Computed values

According to HSE06 with spin–orbit coupling, n-type conduction in Li4(OH)3Cl (P2_1/m, monoclinic) has a thermoelectric power at 900 K and a carrier density of 1e+18 cm⁻³ of -574 μV/K, a thermoelectric power at 900 K and a carrier density of 1e+19 cm⁻³ of -377 μV/K and a thermoelectric power at 900 K and a carrier density of 1e+20 cm⁻³ of -189 μV/K.

According to HSE06 with spin–orbit coupling, holes in Ba2InAlO5 (P63/mmc) has a thermoelectric power at 900 K and a carrier density of 1e+18 cm⁻³ of 811 μV/K, a thermoelectric power at 900 K and a carrier density of 1e+19 cm⁻³ of 613 μV/K, a thermoelectric power at 900 K and a carrier density of 1e+20 cm⁻³ of 414 μV/K and a thermoelectric power at 900 K and a carrier density of 1e+21 cm⁻³ of 212 μV/K.